[PBEsol] Ge2Re(100) (No. 12), 8.0 Å thin film: workfunction = 4.74 eV
[HSE06] BiGeSbTe4 (No. 160), 2D form, 2 layers thick (remark: doubtful: the step to a band edge, which was taken from another method's bands, may not hold here): workfunction = 5.45 eV
[PBE] NbSSe (No. 186), 2D form, 3 layers thick (remark: doubtful): workfunction = 5.61 eV
[PBE] CoAg (R-3m), (11-20) surface, 8.0 Å film: workfunction = 3.87 eV
[PBE] MoNbSe4 (No. 8), 2D form, 1 monolayer: workfunction = 5.49 eV
[PBE] AsCuS, (001)-oriented film, thickness ~11 Å, Bi replacing the outermost As atoms: workfunction = 4.23 eV
[r2SCAN] NbO4Ti(100) (No. 44), 7.8 Å thin film: workfunction = 3.29 eV
[LDA] Ni4As3Bi (Imm2), (100) surface, 3.7 Å film: workfunction = 4.56 eV
[LDA] Al2NiRu(110) (No. 123), 4.2 Å thin film: workfunction = 5.04 eV
[revPBE+D3] ordered Sn0.5Ge0.5STe0.25Se0.75, 2D form (remark: doubtful): workfunction = 5.36 eV
[PBEsol] C2WZr(11-20) (No. 187), 6.1 Å thin film: workfunction = 3.50 eV
[LDA] PtSe2Te2Ti (No. 8), 2D form, 3 layers thick (remark: doubtful): workfunction = 4.92 eV
[r2SCAN] Au (gold), (001)-oriented film, thickness ~12 Å, In replacing the outermost Au atoms: workfunction = 4.45 eV
[PBEsol] Ge2LaPd2(100) (No. 139), 4.3 Å thin film: workfunction = 4.08 eV
[LAK] CaGe2 (calcium digermanide) (No. 164), (11-20) face, 18.3 Å thin film (remark: doubtful: the k-mesh, or the interpolation on it, may be too coarse): workfunction = 4.01 eV
[PBEsol] lacunar spinel GaNb4Se8(001), 10.4 Å thin film: workfunction = 4.79 eV
[PBE] MoGe2 (molybdenum digermanide) (No. 62), (010) face, 6.9 Å thin film: workfunction = 4.50 eV
[PBEsol] Al3Ni2(10-11) (No. 166), 4.7 Å thin film: workfunction = 4.37 eV
[LDA] MnP-type platinum monogermanide(001), 9.1 Å thin film: workfunction = 4.90 eV
[PBE] TaWSe4 (C2/m), sheet, 2 layers: workfunction = 5.30 eV
[PBEsol] HfZrCN (R3m), (11-20) surface, 6.5 Å film: workfunction = 3.42 eV
[PBEsol] AuPd(10-10) (No. 166), 4.1 Å thin film: workfunction = 5.43 eV
[PBE] C3Ta2V(010) (No. 71), 6.5 Å thin film: workfunction = 3.82 eV
[PBEsol] CuO2Sn (No. 99), 2D form, 1 monolayer (remark: doubtful): workfunction = 4.86 eV
[PBE] ordered Mg0.75Cd0.25, (0001)-oriented film, thickness ~10 Å, Pb replacing the outermost Cd atoms: workfunction = 3.70 eV
[r2SCAN] L10 titanium aluminide(101), 6.9 Å thin film: workfunction = 4.37 eV
[PBE] PtSeTe(11-20) (No. 156), 5.9 Å thin film: workfunction = 5.15 eV
[PBEsol] 4H-silver(0001) (No. 194), 12.1 Å thin film: workfunction = 4.66 eV; vs experiment: Ag (Fm-3m): work function = 4.7 eV (mean of literature values)
[PBE] TaTe4 (P4/mcc), (100) surface, 13.3 Å film: workfunction = 4.82 eV
[PBEsol] PdSi (palladium monosilicide) (No. 198), (001) face, 7.2 Å thin film: workfunction = 4.66 eV
[PBEsol] tetragonal tungsten disilicide(110), 4.6 Å thin film: workfunction = 4.49 eV; vs experiment: WSi2 (I4/mmm): work function = 4.7 eV (approximate mid-value of reported values)
[PBE] H2LaNiSn(11-20) (No. 194), 8.9 Å thin film: workfunction = 3.90 eV